{"compound": "(11-20)-oriented Fr1 Lu1 S2 surface", "space_group": "P6_3/mmc", "system": "film 7.9 angstroms in thickness", "method": "r2SCAN", "surface energy per unit area [J m⁻²]": 0.48}
{"compound": "YScCS", "space_group": "P63mc", "system": "(11-20) surface, 7.1 Å film", "method": "HSE06", "surface energy per unit area [J m⁻²]": 1.49}
{"compound": "Cd4ZnSeTe4", "space_group": "Cm", "system": "(010) surface, 8.9 Å film", "method": "Stillinger-Weber (force field)", "surface energy per unit area [J m⁻²]": 0.63}
{"compound": "(10-10)-oriented Cu1 Pd1 surface", "space_group": "R-3m", "system": "film 9.3 angstroms in thickness", "method": "MACE-MPA-0 (machine-learned potential)", "surface energy per unit area [J m⁻²]": 1.50}
{"compound": "(001)-oriented anticotunnite lithia surface", "system": "film 5.8 angstroms in thickness", "method": "rigid-ion Morse (force field)", "surface energy per unit area [J m⁻²]": 0.83}
{"compound": "(100)-oriented K1 P2 Rh2 surface", "space_group": "I4/mmm", "system": "film 5.8 angstroms in thickness", "method": "HSE06", "remark": "doubtful: it includes the strain energy of another functional's geometry", "surface energy per unit area [J m⁻²]": 1.11}
{"compound": "(010)-oriented Ir1 O4 Ru1 surface", "space_group": "Cmmm", "system": "film 6.3 angstroms in thickness", "method": "SevenNet-l3i5 (machine-learned potential)", "surface energy per unit area [J m⁻²]": 0.99}
{"compound": "Ti4NbGa3", "space_group": "I4/mmm", "system": "(100) surface, 6.5 Å film", "method": "PET-OMAD-S (machine-learned potential)", "surface energy per unit area [J m⁻²]": 1.82}
{"compound": "RbNaMgO2", "space_group": "C2/c", "system": "(001) surface, 6.9 Å film", "method": "SevenNet-l3i5 (machine-learned potential)", "surface energy per unit area [J m⁻²]": 0.61}
{"compound": "(11-20)-oriented Al1 C2 S1 Ti4 surface", "space_group": "P-6m2", "system": "film 7.8 angstroms in thickness", "method": "LDA", "remark": "doubtful: it includes the strain energy of another functional's geometry", "surface energy per unit area [J m⁻²]": 2.69}
{"compound": "(010)-oriented cadmium metastannate surface", "space_group": "P2_1/m", "system": "film 11.4 angstroms in thickness", "method": "SCAN", "remark": "doubtful: it includes the strain energy of another functional's geometry", "surface energy per unit area [J m⁻²]": 1.27}
{"compound": "(110)-oriented Pt3 Ru1 surface", "space_group": "P4/mmm", "system": "film 7.7 angstroms in thickness", "method": "HSE06", "remark": "doubtful: it includes the strain energy of another functional's geometry", "surface energy per unit area [J m⁻²]": 2.41}
{"compound": "(001)-oriented Ag1 Cr2 S4 surface", "space_group": "C2/m", "system": "film 10.5 angstroms in thickness", "method": "LDA", "remark": "doubtful: it includes the strain energy of another functional's geometry", "surface energy per unit area [J m⁻²]": 0.92}
{"compound": "(110)-oriented Ag2 Ca1 Se4 Te1 surface", "space_group": "Imma", "system": "film 11.3 angstroms in thickness", "method": "HSE06", "remark": "doubtful: it includes the strain energy of another functional's geometry", "surface energy per unit area [J m⁻²]": 0.17}
{"compound": "(110)-oriented Ag3 Br2 Cl2 surface", "space_group": "P-1", "system": "film 9.2 angstroms in thickness", "method": "r2SCAN", "surface energy per unit area [J m⁻²]": 0.22}
{"compound": "(010)-oriented Rh5 W1 surface", "space_group": "Amm2", "system": "film 8.2 angstroms in thickness", "method": "PET-MAD-S 1.6 (machine-learned potential)", "surface energy per unit area [J m⁻²]": 2.87}
{"compound": "(11-20)-oriented Ni2 Rh1 Te6 surface", "space_group": "P-31m", "system": "film 10.1 angstroms in thickness", "method": "r2SCAN+rVV10", "remark": "doubtful: it includes the strain energy of another functional's geometry", "surface energy per unit area [J m⁻²]": 0.78}
{"compound": "(100)-oriented Au2 Ca1 Si2 surface", "space_group": "I4/mmm", "system": "film 6.5 angstroms in thickness", "method": "PET-OMat-S (machine-learned potential)", "surface energy per unit area [J m⁻²]": 0.81}
{"compound": "FePtPdNi", "space_group": "R3m", "system": "(11-20) surface, 6.7 Å film", "method": "EAM (force field)", "surface energy per unit area [J m⁻²]": 2.24}
{"compound": "Y3CBi", "space_group": "P63/mmc", "system": "(10-10) surface, 11.7 Å film", "method": "r2SCAN", "surface energy per unit area [J m⁻²]": 0.54}
{"compound": "(100)-oriented Co1 Cu2 Pt1 surface", "space_group": "I-4m2", "system": "film 5.5 angstroms in thickness", "method": "MACE-MPA-0 (machine-learned potential)", "surface energy per unit area [J m⁻²]": 1.61}
{"compound": "(0001)-oriented Co2 Cu1 Sc4 surface", "space_group": "R-3m", "system": "film 21.1 angstroms in thickness", "method": "optB86b-vdW", "remark": "doubtful: it includes the strain energy of another functional's geometry", "surface energy per unit area [J m⁻²]": 1.24}
{"compound": "(11-20)-oriented C3 N1 Ti3 V1 surface", "space_group": "R3m", "system": "film 6.0 angstroms in thickness", "method": "MS-B86bl", "remark": "doubtful: it includes the strain energy of another functional's geometry", "surface energy per unit area [J m⁻²]": 3.34}
{"compound": "CuSn2", "space_group": "Fm-3m", "system": "(111) surface, 7.4 Å film", "method": "HSE06", "remark": "doubtful: it includes the strain energy of another functional's geometry", "surface energy per unit area [J m⁻²]": 0.41}